DFT results

A 2D sheet of GeSb2Se2Te2 (+1.5% uniaxial strain along a shortest lattice vector) was studied in rVV10, where its nearest-neighbor distance averaged over all atoms equals 2.899 Å, its z_max − z_min of the atomic positions equals 10.97 Å, its minimum first-shell coordination distance d_min of Se equals 2.684 Å, its distance from selenium to the furthest atom in its first coordination sphere equals 2.876 Å and its resulting in-plane strain in the transverse direction equals -0.455 %.
Within PBE, a 2D sheet of WMoS4 (+0.75% biaxial strain in its plane) is found to have a nearest-neighbor distance averaged over all atoms of 2.419 Å, a z_max − z_min of the atomic positions of 3.119 Å, a minimum first-shell coordination distance d_min of Mo of 2.421 Å and a distance from molybdenum to the furthest atom in its first coordination sphere of 2.428 Å.
cubic SrZrPt4 [F-43m] (+1.5% biaxial strain in the (110) plane, other dimensions held) was studied in PBEsol, where its nearest-neighbor distance averaged over all atoms equals 2.822 Å, its minimum first-shell coordination distance d_min of Pt equals 2.681 Å and its distance from platinum to the furthest atom in its first coordination sphere equals 2.728 Å.
Within PBEsol, Ti3Nb3Al2C4 [P3m1] (+1.5% biaxial strain in the (0001) plane, other dimensions held) is found to have a nearest-neighbor distance averaged over all atoms of 2.269 Å, a minimum first-shell coordination distance d_min of Nb of 2.147 Å and a distance from niobium to the furthest atom in its first coordination sphere of 2.154 Å.